Calculated properties

crystal; symmetry; theory; K_0 [GPa]
SnSi4Ge5; R3m; GFN1-xTB (tight binding); 72